Calculated properties

W(110), with half a layer of O in threefold hollows (2×1), tetrakis(ethylmethylamido)hafnium adsorbed, 1.13 nm² cell | transition-state theory on r²SCAN+rVV10 (remark: not checked against measurements; crowded by its periodic images) | Arrhenius desorption activation energy of the intact molecule at 250 °C 2.58 eV | log10 of the desorption prefactor of the molecularly adsorbed species in s⁻¹ at 250 °C 24.1 | common logarithm of k_des in s⁻¹ for the molecularly adsorbed species leaving intact at 150 °C -6.6 | common logarithm of k_des in s⁻¹ for the molecularly adsorbed species leaving intact at 250 °C -0.7 | common logarithm of k_des in s⁻¹ for the molecularly adsorbed species leaving intact at 350 °C 3.3 | common logarithm of k_des in s⁻¹ for the molecularly adsorbed species leaving intact at 450 °C 6.1
a-SiO2 (4.1 OH/nm²), HfCl4 adsorbed on a full inhibitor layer of (dimethylamino)trimethylsilane (bound by SiMe3(NMe2) + H* → SiC3H9* + C2H7N; 2.8 per nm²), less one molecule per cell,, lateral cell area: 1.45 nm² | transition-state theory on optB88-vdW//r²SCAN+rVV10 (remark: not checked against measurements; one patch of a glass that a learned potential made; the slab has a lower form; with estimated vibrations) | Arrhenius desorption activation energy of the intact molecule at 250 °C 0.97 eV | common logarithm of k_des in s⁻¹ for the molecularly adsorbed species leaving intact at 150 °C 5.9 | common logarithm of k_des in s⁻¹ for the molecularly adsorbed species leaving intact at 250 °C 8.1 | common logarithm of k_des in s⁻¹ for the molecularly adsorbed species leaving intact at 350 °C 9.6
NH2/NH-terminated amorphous Si3N4 (4.3 NH2/nm², 4.3 NH/nm²), GeCl4 adsorbed, lateral cell area: 1.16 nm² | transition-state theory on r²SCAN+rVV10 (remark: not checked against measurements; includes a surface proton's move; one patch of a glass that a learned potential made; the slab has a lower form) | Arrhenius desorption activation energy of the intact molecule at 250 °C 0.98 eV | log10 of the desorption prefactor of the molecularly adsorbed species in s⁻¹ at 250 °C 17.0 | common logarithm of k_des in s⁻¹ for the molecularly adsorbed species leaving intact at 150 °C 5.3 | common logarithm of k_des in s⁻¹ for the molecularly adsorbed species leaving intact at 250 °C 7.6 | common logarithm of k_des in s⁻¹ for the molecularly adsorbed species leaving intact at 350 °C 9.1 | common logarithm of k_des in s⁻¹ for the molecularly adsorbed species leaving intact at 450 °C 10.1
clean (100) surface of TiN, RuO4 adsorbed on a full inhibitor layer of butanethiol (bound by BuSH → C4H9S* + ½ H2; 5.6 per nm²), less one molecule per cell,, lateral cell area: 1.78 nm² | transition-state theory on optB88-vdW//r²SCAN+rVV10 (remark: not checked against measurements; its electronic state is in doubt; the adsorbed precursor is ionized, so this holds only at about one per cell; the reference layer relaxed to a lower form; with estimated vibrations) | Arrhenius desorption activation energy of the intact molecule at 250 °C 0.76 eV | common logarithm of k_des in s⁻¹ for the molecularly adsorbed species leaving intact at 150 °C 6.3 | common logarithm of k_des in s⁻¹ for the molecularly adsorbed species leaving intact at 250 °C 8.1 | common logarithm of k_des in s⁻¹ for the molecularly adsorbed species leaving intact at 350 °C 9.2
a-TiO2 (4.1 OH/nm²), tricarbonyl(cycloheptatriene)molybdenum adsorbed, lateral cell area: 1.46 nm² | transition-state theory on r²SCAN+rVV10 (remark: not checked against measurements; one patch of a glass that a learned potential made) | Arrhenius desorption activation energy of the intact molecule at 250 °C 0.98 eV | log10 of the desorption prefactor of the molecularly adsorbed species in s⁻¹ at 250 °C 18.4 | common logarithm of k_des in s⁻¹ for the molecularly adsorbed species leaving intact at 150 °C 6.6 | common logarithm of k_des in s⁻¹ for the molecularly adsorbed species leaving intact at 250 °C 8.9 | common logarithm of k_des in s⁻¹ for the molecularly adsorbed species leaving intact at 350 °C 10.4 | common logarithm of k_des in s⁻¹ for the molecularly adsorbed species leaving intact at 450 °C 11.5
clean C54-TiSi2(001) surface, MoO2Cl2 adsorbed on a full inhibitor layer of acetylacetone (enol) (bound by Hacac → C5H7O2* + H*; 2.6 per nm²), less one molecule per cell,, lateral cell area: 1.57 nm² | transition-state theory on rev-vdW-DF2//r²SCAN+rVV10 (remark: not checked against measurements; the slab has a lower form; with estimated vibrations) | Arrhenius desorption activation energy of the intact molecule at 400 °C 3.91 eV | common logarithm of k_des in s⁻¹ for the molecularly adsorbed species leaving intact at 250 °C -18.5 | common logarithm of k_des in s⁻¹ for the molecularly adsorbed species leaving intact at 400 °C -10.0 | common logarithm of k_des in s⁻¹ for the molecularly adsorbed species leaving intact at 550 °C -4.7
bare Mo(110), MoO2Br2 adsorbed on a full inhibitor layer of (dimethylamino)trimethylsilane (bound by SiMe3(NMe2) → SiC5H14N* + ½ H2; 2.0 per nm²), 1.54 nm² cell | transition-state theory on optB88-vdW//r²SCAN+rVV10 (remark: not checked against measurements; the inhibitors move aside, over an unknown barrier; with estimated vibrations) | Arrhenius desorption activation energy of the intact molecule at 400 °C 4.39 eV | common logarithm of k_des in s⁻¹ for the molecularly adsorbed species leaving intact at 250 °C -24.1 | common logarithm of k_des in s⁻¹ for the molecularly adsorbed species leaving intact at 400 °C -14.7 | common logarithm of k_des in s⁻¹ for the molecularly adsorbed species leaving intact at 550 °C -8.7
bare Ru(0001), RuO4 adsorbed on a full inhibitor layer of pyridine (bound by pyridine → pyridine*; 2.5 per nm²), 1.57 nm² cell | transition-state theory on r²SCAN+rVV10 (remark: not checked against measurements; with estimated vibrations) | Arrhenius desorption activation energy of the intact molecule at 250 °C 2.97 eV | log10 of the desorption prefactor of the molecularly adsorbed species in s⁻¹ at 250 °C 17.7 | common logarithm of k_des in s⁻¹ for the molecularly adsorbed species leaving intact at 150 °C -17.6 | common logarithm of k_des in s⁻¹ for the molecularly adsorbed species leaving intact at 250 °C -10.8 | common logarithm of k_des in s⁻¹ for the molecularly adsorbed species leaving intact at 350 °C -6.3
a-HfO2 (6.7 OH/nm²), pentanenitrile adsorbed, lateral cell area: 1.19 nm² | transition-state theory on HSE06-D3(BJ)//r²SCAN+rVV10 (remark: not checked against measurements; one patch of a glass that a learned potential made) | Arrhenius desorption activation energy of the intact molecule at 250 °C 1.12 eV | common logarithm of k_des in s⁻¹ for the molecularly adsorbed species leaving intact at 150 °C 4.4 | common logarithm of k_des in s⁻¹ for the molecularly adsorbed species leaving intact at 250 °C 7.0 | common logarithm of k_des in s⁻¹ for the molecularly adsorbed species leaving intact at 350 °C 8.7 | common logarithm of k_des in s⁻¹ for the molecularly adsorbed species leaving intact at 450 °C 9.9
clean Cu(111) surface, (tert-butyl)(dimethylamino)dimethylsilane adsorbed, lateral cell area: 0.88 nm² | transition-state theory on optB88-vdW//r²SCAN+rVV10 (remark: not checked against measurements) | Arrhenius desorption activation energy of the intact molecule at 250 °C 0.82 eV | common logarithm of k_des in s⁻¹ for the molecularly adsorbed species leaving intact at 150 °C 7.6 | common logarithm of k_des in s⁻¹ for the molecularly adsorbed species leaving intact at 250 °C 9.5 | common logarithm of k_des in s⁻¹ for the molecularly adsorbed species leaving intact at 350 °C 10.7 | common logarithm of k_des in s⁻¹ for the molecularly adsorbed species leaving intact at 450 °C 11.6
a-Al2O3 (7.2 OH/nm²), tetrakis(dimethylamido)hafnium adsorbed on a full inhibitor layer of ethanol (bound by EtOH + OH* → C2H5O* + H2O; 5.4 per nm²), less one molecule per cell,, lateral cell area: 1.11 nm² | transition-state theory on rev-vdW-DF2//r²SCAN+rVV10 (remark: not checked against measurements; one patch of a glass that a learned potential made; the slab has a lower form; with estimated vibrations) | Arrhenius desorption activation energy of the intact molecule at 250 °C 0.66 eV | common logarithm of k_des in s⁻¹ for the molecularly adsorbed species leaving intact at 150 °C 11.3 | common logarithm of k_des in s⁻¹ for the molecularly adsorbed species leaving intact at 250 °C 12.8
monoclinic ZrO2(-111), hydroxylated (4.5 bridging OH per nm²), MoO2Cl2 adsorbed on a full inhibitor layer of acetic acid (bound by AcOH + OH* → C2H3O2* + H2O; 4.5 per nm²), lateral cell area: 1.33 nm² | transition-state theory on ωB97M-V//r²SCAN+rVV10 (remark: not checked against measurements; with estimated vibrations) | Arrhenius desorption activation energy of the intact molecule at 400 °C 1.97 eV | common logarithm of k_des in s⁻¹ for the molecularly adsorbed species leaving intact at 250 °C -0.3 | common logarithm of k_des in s⁻¹ for the molecularly adsorbed species leaving intact at 400 °C 3.9 | common logarithm of k_des in s⁻¹ for the molecularly adsorbed species leaving intact at 550 °C 6.6
clean Co(0001) surface, HfCl4 adsorbed on a full inhibitor layer of acetylacetone (enol) (bound by Hacac → C5H7O2* + ½ H2; 2.7 per nm²), less one molecule per cell,, lateral cell area: 1.47 nm² | transition-state theory on optB88-vdW//r²SCAN+rVV10 (remark: not checked against measurements; with estimated vibrations) | Arrhenius desorption activation energy of the intact molecule at 250 °C 1.97 eV | common logarithm of k_des in s⁻¹ for the molecularly adsorbed species leaving intact at 150 °C -5.9 | common logarithm of k_des in s⁻¹ for the molecularly adsorbed species leaving intact at 250 °C -1.4 | common logarithm of k_des in s⁻¹ for the molecularly adsorbed species leaving intact at 350 °C 1.6